When Ti4PbGe (space group P-6m2) is calculated with DFT-PBEsol, the energy relative to the composition-weighted average of Ti₂Ge and Ti₂Pb in their P63/mmc forms is 56.05 meV per atom.